First-principles data

Calculations on a (100) slab of K₂CdSnS₄ (C2) (t_film = 7.1 Å) with MACE-MPA-0 (machine-learned potential) yield a surface energy per unit area of 0.23 J/m^2.
Calculations on BaPtZn (P6₃/mmc) with DFT-PBEsol yield a heat of formation of -0.61 eV atom⁻¹.
Calculations on Ni substituting for Co (3-fold site) in Rb5Co2O4 (P-1) (1 in 8) with DFT-PBEsol yield a total magnetic moment per cell of 19 μ_B and a largest local spin magnetic moment μ_spin of 2.181 μ_B.
Calculations on Nb substituting for Ta (site 1 of 3) in Ta3Si5C8 (P3m1) (16.7% Nb) with rMS-RPBEl yield an average DOS within approximately ±0.4 eV of the Fermi level of 0.305 states/eV per atom.
With DFT-HSE06, we obtain for a (010) slab of Ag₂HgGeS₃Te (Cm) (t_film = 12.0 Å) a calculated minimum direct band gap of 1.816 eV.
Calculations on Zr₂NiGeSi (C2/m) with PET-OMat-S (machine-learned potential) yield a Voigt–Reuss–Hill shear modulus of 82.27 GPa, an E_Hill of 207.7 GPa, a Poisson's ratio (Hill) of 0.262, a polycrystalline longitudinal sound velocity of 6.097 km/s, a polycrystalline shear wave velocity of 3.460 km/s and an elastic Debye temperature θ_D of 449.7 K.
Calculations on Si₃CGe₂ (P3m1) with DFT (LDA) yield an average DOS within approximately ±0.4 eV of the Fermi level of 0.150 states/eV per atom.
With DFT-r2SCAN, we obtain for Ni substituting for Ir (next to 12 Ir) in RuIr₇ (Fm-3m) (1 out of 28) a substitution energy of 0.17 eV.
With DFT-HSE06, we obtain for a neutral O vacancy in Mg2SiO4 (I-42d) (56-atom cell, from the pure elements) an energy of formation of 6.27 eV.
Calculations on a (11-20) slab of MgScS₂ (R-3m) (t_film = 3.6 Å) with DFT-r2SCAN yield an average DOS within approximately ±0.2 eV of the Fermi level of 0.842 states/eV per atom.
Calculations on In substituting for Cd (next to 2 Se and 2 Te) in MgCd₂SeTe₂ (Imm2) (1 out of 10) with DFT-PBEsol yield a substitution energy of 0.87 eV.
Calculations on Ge substituting for Co in Heusler MnCo2Si (Fm-3m) (1 in 16) with DFT-HSE06 yield an average DOS within approximately ±0.4 eV of the Fermi level of 0.165 states/eV per atom, a spin polarisation near the Fermi level of 74.22 %, a total magnetic moment per cell of 45 μ_B and a largest local spin magnetic moment μ_spin of 3.584 μ_B.